Simulation summary

Formula	Symmetry	Method	Remark	E_f [eV per atom]
K2InCl5	C2	r2SCAN+D4	-	-1.86
Bi2 O6 Sn1 Zn1	#146	r2SCAN+D3(BJ)-ATM	-	-1.52
W3Mo	Cmmm	HSE06	doubtful: it includes the strain energy of another functional's geometry	0.00
Hf2NbN	Cmmm	HSE06	-	-0.81
BaCaLi2Zn2	P-3m1	r2SCAN	-	-0.10
SrInSnH	P3m1	r2SCAN	-	-0.49
Ge1 N2 O1 Si1	#9	r2SCAN	-	-1.28
Al1 Ga2 In1 S4 Se2	#1	HSE06	-	-0.81
Hf1 K2 Nb1 O6	#225	MACE-MPA-0 (machine-learned potential)	-	-2.65
TiOsAl2	F-43m	LAK	-	-0.63
Cs1 I1 O6 Pb1	#149	HSE06	-	-0.72
F5 Fr2 Zn1	#123	TM	-	-2.35